Simulation summary

According to r2SCAN, an O atom (bonded to 2 Ga and 1 Zn; 3.58 Å from the defect) at an O vacancy (charge +2; the missing O was bonded to 1 Ga and 2 Zn; nearest metals Ga at 2.3 Å, Zn at 2.9 Å, Ga at 2.9 Å, Zn at 2.9 Å and Ga at 3.3 Å) in amorphous GaZnO_x (Ga/Zn = 5/1) (remark: such values missed their lab check; a learned potential made the glass) has a ¹⁷O NMR quadrupolar coupling parameter C_Q of 5.23 MHz and an EFG tensor asymmetry of 0.84. According to r2SCAN, an O atom (bonded to 1 In and 2 Ga at 1.84 to 2.13 Å) in amorphous InGaZnO4 of low density (5.24 g/cm³) (defect-free, quenched sample 3) (remark: such values missed their lab check; a learned potential made the glass) has a ¹⁷O NMR quadrupolar coupling parameter C_Q of 4.79 MHz and an EFG tensor asymmetry of 0.54. According to r²SCAN with semicore states, an O atom (bonded to 2 In and 1 Ga at 1.94 to 2.22 Å) in amorphous phase of In-Ga-Zn-O with 2:1:1 cation stoichiometry (quenched, defect-free, sample ID 6) (remark: such values missed their lab check; a learned potential made the glass) has a ¹⁷O NMR quadrupolar coupling parameter C_Q of 2.90 MHz. According to HSE06 on r²SCAN geometries, an O atom (bonded to 1 In and 2 Ga; 3.92 Å from the defect) at interstitial H (charge +1; as a hydroxyl; nearest metals Ga at 2.3 Å, Ga at 2.3 Å, Ga at 2.5 Å, Ga at 2.9 Å and In at 3.2 Å) in amorphous InGaO_x (In/Ga = 1/1) (remark: such values missed their lab check; a learned potential made the glass) has a ¹⁷O NMR quadrupolar coupling parameter C_Q of 5.11 MHz. At the r2SCAN level, an O atom (bonded to 1 In and 3 Zn; 2.71 Å from the defect) at an O vacancy (charge +2; the missing O was bonded to 3 In and 1 Zn; nearest metals In at 2.0 Å, In at 2.2 Å, In at 2.6 Å, Zn at 2.8 Å and Zn at 2.9 Å) in amorphous InZnO_x (In/Zn = 1/3) (remark: such values missed their lab check; a learned potential made the glass; includes a lasting rearrangement of the glass) shows a ¹⁷O NMR quadrupolar coupling parameter C_Q of -2.72 MHz and an EFG tensor asymmetry of 0.66. At the HSE06 on r²SCAN geometries level, an O atom (neighbours Ga at 1.86 Å (which has 4 O), Zn at 2.12 Å (4 O), In at 2.16 Å (5 O), Zn at 2.18 Å (4 O); 2.54 Å from the defect) at an O vacancy (charge +2; the missing O was bonded to 1 In, 1 Ga and 2 Zn; nearest metals In at 2.3 Å, Zn at 2.4 Å, Zn at 2.5 Å, Ga at 3.1 Å and Zn at 3.2 Å) in amorphous phase of In-Ga-Zn-O with 4:1:1 cation stoichiometry (remark: such values missed their lab check; a learned potential made the glass; includes a lasting rearrangement of the glass; the sign means little, as η is near 1) shows a ¹⁷O NMR quadrupolar coupling parameter C_Q of 2.91 MHz and an EFG tensor asymmetry of 0.90. At the HSE06 on r²SCAN geometries level, an O atom (bonded to 4 Ga at 1.85 to 2.10 Å) in Ga2O3 in the amorphous state (quenched, defect-free, sample ID 4) (remark: such values missed their lab check; a learned potential made the glass) shows a ¹⁷O NMR quadrupolar coupling parameter C_Q of 2.87 MHz. According to LAK on r²SCAN geometries, an O atom (bonded to 1 In and 3 Zn; 2.67 Å from the defect) at an O vacancy holding two H (charge 0; as two H on metals; the missing O was bonded to 1 In and 3 Zn; nearest metals Zn at 1.9 Å, Zn at 2.1 Å, In at 2.1 Å, Zn at 2.8 Å and Zn at 3.3 Å) in amorphous phase of In-Ga-Zn-O with 3:1:1 cation stoichiometry (remark: such values missed their lab check; a learned potential made the glass) has a ¹⁷O NMR quadrupolar coupling parameter C_Q of 1.90 MHz.